Simulation summary

Formula  Symmetry  Theory  Result
tantalum(IV) telluride  R-3m, no. 166  r2SCAN+rVV10  mean imaginary part of the interband dielectric function from 800 to 2500 nm 11
Ti2TaAuC  P4/mmm, no. 123  r²SCAN  V_zz(Ti) -11.1 ×10²¹ V/m²; (V_xx − V_yy)/V_zz at the Ti site 0.22; magnitude of C_Q(Ti) 66.6 MHz; frequency of the uppermost Ti NQR line 14.2 MHz; V_zz(Ta) -53.5 ×10²¹ V/m²; (V_xx − V_yy)/V_zz at the Ta site 0.00
Sr3Mg2Ag4  C2/m, no. 12  r²SCAN  luminous transmittance T_lum for a 10 nm thin film 42 %; hyperbolic bandwidth 0.00 eV; mean imaginary part of the interband dielectric function from 800 to 2500 nm 32
SrMg2RhZn  P4/mmm  r²SCAN  ε_2^inter(3 eV) 9.2; ε_2^inter(5 eV) 3.8